ωB97M-V/SMD//B3LYP-D4 run on aqueous-phase scission of the indium–oxygen bond in In(OH)2(H2O)-OIn(OH)2(H2O) (a molecular model for In2O3) by the HF2⁻ ion, explicit solvation by 3 further H2O, 1 mol dm⁻³ etchant, mechanism in which the metal first coordinates the new ligand (remark: this method missed its lab check; includes the metal's uptake of water; the metal may hold too few waters; forms with a further bridge, which can be much lower, were left out) finished: free energy of the pre-reaction complex with respect to the isolated reactants at 25 °C = -63.5 kJ/mol, Gibbs energy at 25 °C of transition state 1 (In–F formation with In–O scission) with respect to the infinitely separated reactants = -34.3 kJ/mol, ΔG of the first intermediate (bond unbroken, new non-aqua ligand on the metal) vs. separated reactants at 25 °C = -83.4 kJ/mol
r2SCAN run on interstitial oxygen in amorphous InGaZnO4 quenched at 270 K/ps, averaged over sites (remark: a learned potential made the glass; not checked against measurements; it may sooner change its charge at some sites; a lower hop is often missed) finished: lowest single-hop barrier (charge -2, the spare oxide ion moves on) = 0.75 eV
r²SCAN on HSE06 geometries run on gallium(III) phosphide, H_{i}–Si_{Ga} pair, charge +1, spin 1/2, about C3v symmetry, nucleus: Si with 1 H at 1.63 Å and 3 P at 2.24 Å, part of the defect, 3.25 Å from the atom with the most spin (remark: this charge is never the stable one; the isotropic part lacks core polarization) finished: Fermi-contact hyperfine coupling a for silicon-29 = -313 MHz, A_dip(²⁹Si) (A∥ = A_iso + 2A_dip) = -41.8 MHz
rev-vdW-DF2//r²SCAN+rVV10 run on rhodium (111) surface, bare before adsorption, with 8.0 × 10¹⁴ S atoms/cm² adsorbed, reaction 1/2 S2(g) → S(surface), simulation cell with a 0.75 nm² cross-section parallel to the surface (remark: r2SCAN+rVV10 missed its lab check; r2SCAN+rVV10's magnetism here may be an artefact) finished: mean differential reaction energy over the range from zero to this coverage = -2.55 eV, average ΔE of reaction over the coverage range from 5.4 per nm² to the present coverage = -1.54 eV
HSE06 run on interstitial-type O defect near the interface of a monoclinic HfO2(001) layer on non-crystalline SiO2, 6.3 Å into the monoclinic HfO2 from interface 1, bonded to 3 Hf + 1 O at charge +2, bonded to 3 Hf at charge -2 (remark: one site in one model) finished: total spin magnetisation in charge state -1 = 1 Bohr magnetons, closest-neighbor bond length of the O atom, to Hf, charge state -1 = 2.081 Å, q_IAO(O), charge state -1 = -0.61 e, Hirshfeld spin population of the most spin-polarized atom, O, charge state -1 = 0.52 Bohr magnetons
PW6B95-D3(BJ)//ωB97X-D3(BJ) run on association complex formed by RuF5 and SiH(CH3)3 in the gas phase before they exchange ligands to yield RuHF4 and SiF(CH3)3, spin-3/2 state (remark: not checked against measurements) finished: 298 K enthalpy referenced to the isolated reactants = -123.3 kJ/mol
r2SCAN run on a-In–Ga–Zn–O with cation ratio In:Ga:Zn = 1:3:6, In atom (bonded to 5 O; 3.01 Å from the defect) at interstitial H (charge -1; as a hydroxyl; nearest metals Ga at 2.5 Å, Zn at 2.5 Å, In at 3.0 Å, In at 3.0 Å and Ga at 3.0 Å) (remark: not checked against measurements; a learned potential made the glass; it may ionize in a larger cell; metals trap two of the electrons, and in HSE06 such forms are almost never as stable as charge +1; without the cell's charged background, about 0.2 eV higher per unit of positive charge; with the core hole its sign may differ) finished: initial-state In 1s core-level binding energy shift relative to the In average in the defect-free film = 0.07 eV, ΔE_B(In 1s, initial state) with respect to the same site in the defect-free cell = 0.15 eV
r²SCAN+rVV10 run on (101) surface of α-cristobalite SiO2 with 4.9 Q³ silanols/nm², band of the O-H stretch of hydrogen-bonded OH bonded to Si (one mode per cell) at the reacting site before the step O-HfCl3* + iPrOH → O-HfCl2(OiPr)* + HCl (earlier: HfCl4 binds at O-H and loses Cl as HCl), cell covering 1.6 square nanometres (remark: such values missed their lab check in r2SCAN+rVV10) finished: harmonic frequency = 3634 cm-1, vibrational wavenumber in the harmonic approximation with hydrogen exchanged for deuterium = 2647 cm-1
LAK on r²SCAN geometries run on a-In-Ga-O (cation ratio In:Ga = 3:1), In atom (neighbours O at 2.16, 2.17, 2.20, 2.27, 2.33 and 2.33 Å; nearest metal In at 3.31 Å; 2.8 Å from the defect) at interstitial H (charge +1; as a hydroxyl; nearest metals In at 2.7 Å, In at 2.7 Å, In at 2.8 Å, Ga at 3.1 Å and In at 3.5 Å) (remark: such values missed their lab check, which had only other elements; a learned potential made the glass) finished: ¹¹⁵In NQCC (C_Q) = 158 MHz, quadrupolar asymmetry parameter η_Q = 0.51
r²SCAN-D4//ωB97X-D3(BJ) run on reactant complex (RC) for the insertion reaction MoO2Cl2 + GeH2 → MoO2(GeH2Cl)Cl in the gas phase, in the singlet electronic state (remark: not checked against measurements) finished: 298 K enthalpy referenced to the isolated reactants = -102.7 kJ/mol
r²SCAN + one-dimensional multiphonon theory with HSE06 coupling run on 4H-SiC (space group P63mc), Sc on Si's site next to interstitial C, on the quasi-cubic site of Si, net spin 1 μB at charge 0 and 0 μB at charge -1, in a metastable form at charge -1 (remark: such values missed their lab check badly, and real capture can be far faster) finished: direct nonradiative multiphonon electron capture cross section at T = 300 K, initial charge state 0 = 1.5e-15 cm²
HSE06 run on monoclinic ZrO2 (space group P21/c), Ir on Zr's site, charge +3, spin 2, about C1 symmetry, nucleus: Zr with 7 O at 2.04 to 2.26 Å, 3.23 Å from the atom with the most spin (remark: hardly checked against measurements for such a metal; the isotropic part is numerically unsure by about 3 MHz; the isotropic part lacks core polarization) finished: smallest-magnitude principal value of the ⁹¹Zr hyperfine tensor = -3.63 MHz, ⁹¹Zr principal hyperfine coupling constant of intermediate magnitude = -3.96 MHz, A(⁹¹Zr) principal value (largest in magnitude) = -6.34 MHz
r²SCAN+rVV10 run on adsorbed 5-atom Pd cluster on hydroxylated monoclinic-phase HfO2(-111) carrying 2.3 terminal and 2.3 bridging OH per nm², lowest-lying isomer found, unreacted with the support (remark: this method missed its lab check; may include a change of the surface itself) finished: energy required to detach a single atom from the cluster onto the bare surface as an isolated adatom = 0.32 eV
one-shot HSE06 on r²SCAN+rVV10 orbitals and geometries run on unsupported 6-cation-layer (111) slab cleaved from ferroelectric o-ZrO2 (Pca21), polar axis c, 1 × (OH⁻ on +P face, H⁺ on −P face) per 46 Å² cell, 2 Al on Zr sites and 1 O vacancy per cell, dopants in the central cation layers (remark: not checked against measurements) finished: ΔE_sol vs. corundum and monoclinic ZrO2 = 1.246 eV per Al
rev-vdW-DF2//r²SCAN+rVV10 run on iridium (100) surface, bare before adsorption, with 27.2 × 10¹⁴ F atoms/cm² adsorbed, removal of one surface atom as IrF6(g), simulation cell with a 1.18 nm² cross-section parallel to the surface (remark: not checked against measurements; a rebuilt layer, which a real surface needn't reach; an upper bound) finished: ΔE_rem (minimum over sites found, any ligands supplied by the surface) = 1.41 eV
HSE06 ΔSCF on r²SCAN+rVV10 geometries run on clean anatase TiO2(101) surface, surface Ti atom (bonded to 5 O; 4.5 Å below the adsorbate-free surface's top heavy atom) beside reacted XeF2 (split into Xe (with no bond to the surface) and 2 × F (on Ti)), coverage 0.86 × 10¹⁴ cm⁻² (remark: its lab check passed, but had no case like this; other products may be lower; less sure for a transition metal in a compound) finished: ΔBE(Ti 2p3/2) vs. the substrate peak = -0.18 eV
r²SCAN + T-matrix run on zinc-blende GeSi, Au_{Ge} center, ordered approximant, net defect charge +1 e (remark: not checked against measurements; rough, as its electronic state depends on the k-points; the real, disordered material conducts heat much less well) finished: lowest phonon scattering resonance frequency (sharp or broad) from phase-shift analysis = 1.2 THz
r²SCAN+rVV10//rev-vdW-DF2 run on SiCl2(ads) → SiCl(ads) + Cl(ads) on CoSi2(110) with mixed Co/Si termination (remark: the same calculation in rev-vdW-DF2 missed its lab check) finished: activation energy from the adsorbed reactant = 0.31 eV, transition-state energy referenced to the vapor-phase reactant = -2.30 eV
rev-vdW-DF2//r²SCAN+rVV10 run on amorphous Ta2O5 with 4.7 OH per nm², etch step *Ta + *OH + HF(g) + NH3(g) → *Ta-F + H2O(g) + NH3(g) (HF turning OH into H2O, with NH3 as the proton's relay), at a site with one Ta that starts bonded to O at 1.88, O at 1.89, O at 1.90, O at 1.91 and O at 2.05 Å, 1.27 nm² cell (remark: not checked against measurements; a better way to the gas may need less; a higher saddle may lie on the way; one patch of a glass that a learned potential made; the saddle covers only a later part of the step; the surface is metastable, as it has a lower form) finished: overall energy barrier (largest increase from any state to a subsequent one, including desorption) = 1.48 eV
HSE06-D3(BJ)//r²SCAN+rVV10 run on hydroxylated α-Al2O3(0001), with 15.3 bridging OH per nm², reaction O-H* + SnMe4 → O-SnMe3* + CH4 (first ligand exchange), calculated in a cell of 1.37 square nanometers (remark: not checked against measurements) finished: reactant adsorption energy (negative if bound) = -0.62 eV, reaction energy with reactants and products at infinite separation = -1.01 eV, reaction energy ΔE at the best site sampled, with reactants and products at infinite separation = -1.07 eV, ΔE (separated reactants → adsorbed products, before desorption) = -1.23 eV, energy of desorption of the volatile reaction product = 0.22 eV
r²SCAN+rVV10 run on N2H4 adsorbed on fluorinated rutile SnO2(110) with 4.7 terminal and 4.7 bridging F per nm², associative (non-dissociative) adsorption at 0.78 nm⁻² finished: shortest bond length between an N atom of the adsorbate and an Sn atom of the surface = 2.28 Å, closest H···F hydrogen-bonding contact, adsorbate N-H as donor = 2.09 Å, largest change in N–H bond distance upon adsorption = 0.011 Å, largest change in N-N bond length on adsorption = -0.009 Å
DD-RSH-CAM run on sellaite (magnesium difluoride), Se_{F} center (remark: an unsure finite-size correction; a charge may not be stable; the carriers may be the host's own; the host's gap may be too wide; this method missed its lab check) finished: (5+/4+) CTL above the VBM = 3.95 eV, (5+/4+) CTL below the CBM = 10.27 eV
HSE06 on r²SCAN geometries run on single Ni impurity in porous organosilicate glass (SiCOH) with methyl groups numbering two-thirds of the Si atoms, for q = 0, averaged over cells with only the lowest-energy site of each counted (remark: not checked against measurements; the glass is a bond-switching model) finished: solution energy referenced to the isolated Ni atom = -0.78 eV
HSE06-D3(BJ)//r²SCAN+rVV10 run on LaCl3(10-10) surface, reaction LaBr* + 2 Cl* → La vacancy + LaCl2Br(g) at a top La atom (originally bonded to 8 Cl), simulation cell with a 1.96 nm² cross-section parallel to the surface (remark: not checked against measurements) finished: etch product desorption energy = 5.17 eV